{"compound": "Imm2 Cu2SnTe3(010) on F-43m LuNiSb(110)", "method": "r²SCAN+rVV10 with HSE06 band edges", "remark": "this method failed a lab check: a barrier's change between two metals on one substrate", "electron barrier [eV]": 0.433, "hole barrier [eV]": -0.0893}
{"compound": "film of MoSi2(001) on InF3(10-11)", "method": "r²SCAN+rVV10 with HSE06 band edges", "remark": "this method failed a lab check: a barrier's change between two metals on one substrate", "electron barrier [eV]": 0.584, "hole barrier [eV]": 5.85}
{"compound": "film of K(100) on GdTaO4(001)", "method": "r²SCAN+rVV10 with HSE06 band edges", "remark": "this method failed a lab check: a barrier's change between two metals on one substrate; 4f levels left out", "electron barrier [eV]": 0.387, "hole barrier [eV]": 5.22}
{"compound": "film of Sn(110) on c-BN(110)", "method": "r²SCAN+rVV10 with HSE06 band edges", "remark": "this method failed a lab check: a barrier's change between two metals on one substrate", "electron barrier [eV]": 2.74, "hole barrier [eV]": 3.06}
{"compound": "Ag(111)–La-terminated X1 oxyorthosilicate-structured La2SiO5(010) interface", "method": "r²SCAN+rVV10 with HSE06 band edges", "electron barrier [eV]": 2.81}
{"compound": "film of Nb3B4(001) on K2PdCl6(110)", "method": "r²SCAN+rVV10 with HSE06 band edges", "remark": "this method failed a lab check: a barrier's change between two metals on one substrate", "electron barrier [eV]": 0.197, "hole barrier [eV]": 1.94}
{"compound": "film of PtSi(100) on BaZrO3(100), lattice match 2", "method": "r²SCAN+rVV10 with HSE06 band edges", "remark": "this method failed a lab check: a barrier's change between two metals on one substrate", "electron barrier [eV]": 0.794, "hole barrier [eV]": 3.89}
{"compound": "R-3m Bi4Se3(0001) on Pnma BaBr2(001)", "method": "r²SCAN+rVV10 with HSE06 band edges", "remark": "this method failed a lab check: a barrier's change between two metals on one substrate", "electron barrier [eV]": 2.87, "hole barrier [eV]": 2.32}
{"compound": "film of SrTl(110) on Al2TiO5(010)", "method": "r²SCAN+rVV10 with HSE06 band edges", "remark": "this method failed a lab check: a barrier's change between two metals on one substrate", "electron barrier [eV]": 0.422, "hole barrier [eV]": 4.30}
{"compound": "film of Os(10-10) on CaAl4O7(100)", "method": "r²SCAN+rVV10 with HSE06 band edges", "remark": "this method failed a lab check: a barrier's change between two metals on one substrate", "electron barrier [eV]": 1.91, "hole barrier [eV]": 3.97}
{"compound": "film of Nb3Au(100) on CaMnO3(010)", "method": "r²SCAN+rVV10 with HSE06 band edges", "remark": "this method failed a lab check: a barrier's change between two metals on one substrate", "electron barrier [eV]": -0.338, "hole barrier [eV]": 2.25}
{"compound": "film of ZrS(001) on NdS2(100)", "method": "r²SCAN+rVV10 with HSE06 band edges", "remark": "this method failed a lab check: a barrier's change between two metals on one substrate; 4f levels left out", "electron barrier [eV]": -0.452, "hole barrier [eV]": 1.47}
{"compound": "film of Ta on AlSb(110)", "method": "r²SCAN with HSE06 band edges", "remark": "this method failed a lab check: a barrier's change between two contacts on one III–V crystal; this method failed a lab check: a barrier's change between two nitrides or other such compounds on Si or Ge", "electron barrier [eV]": 0.869, "hole barrier [eV]": 0.702}
{"compound": "film of Ru(0001) on CaZn2P2(0001)", "method": "r²SCAN+rVV10 with HSE06 band edges", "remark": "this method failed a lab check: a barrier's change between two metals on one substrate", "electron barrier [eV]": 0.493, "hole barrier [eV]": 1.00}
{"compound": "P-6m2 MoP(0001) on P63/mmc CaIn2P2(0001)", "method": "r²SCAN+rVV10 with HSE06 band edges", "remark": "this method failed a lab check: a barrier's change between two metals on one substrate", "electron barrier [eV]": 1.16, "hole barrier [eV]": -0.0174}
{"compound": "a-Al0.7Si0.3O1.65 in contact with GaN", "method": "r²SCAN with hybrid band edges", "remark": "a learned potential made the glass; this method failed a lab check: barrier for electrons", "electron barrier [eV]": 3.33}
{"compound": "film of Ni3Ge on SiGe(001)", "method": "r²SCAN with HSE06 band edges", "electron barrier [eV]": 0.681, "hole barrier [eV]": 0.353}
{"compound": "film of SrTl(110) on InSb(110)", "method": "r²SCAN+rVV10 with HSE06 band edges", "remark": "this method failed a lab check: a barrier's change between two metals on one substrate", "electron barrier [eV]": -0.272, "hole barrier [eV]": 0.361}
{"compound": "film of Ir2Si(010) on Sr2GeSe4(100)", "method": "r²SCAN+rVV10 with HSE06 band edges", "remark": "this method failed a lab check: a barrier's change between two metals on one substrate", "electron barrier [eV]": 1.24, "hole barrier [eV]": 1.40}
{"compound": "R32 Ni3S2(10-11) on Fm-3m CaF2(110)", "method": "r²SCAN+rVV10 with HSE06 band edges", "remark": "this method failed a lab check: a barrier's change between two metals on one substrate", "electron barrier [eV]": 4.16, "hole barrier [eV]": 5.33}
{"compound": "R-3m MoB2(10-11) on P21/m Zn3Mo2O9(001)", "method": "r²SCAN+rVV10 with HSE06 band edges", "remark": "this method failed a lab check: a barrier's change between two metals on one substrate", "electron barrier [eV]": 1.29, "hole barrier [eV]": 3.12}
{"compound": "Pd(111) on MgF2(110) (rutile structure)", "method": "r²SCAN+rVV10 with HSE06 band edges", "electron barrier [eV]": 3.56}
{"compound": "film of HfGe2(010) on AlGaN2(100) [wurtzite (11-20)]", "method": "r²SCAN+rVV10 with HSE06 band edges", "remark": "this method failed a lab check: a barrier's change between two metals on one substrate", "electron barrier [eV]": 1.11, "hole barrier [eV]": 3.27}
{"compound": "film of Mo5Si3(110) on Te(10-10)", "method": "r²SCAN+rVV10 with HSE06 band edges", "remark": "this method failed a lab check: a barrier's change between two metals on one substrate", "electron barrier [eV]": 0.273, "hole barrier [eV]": 0.139}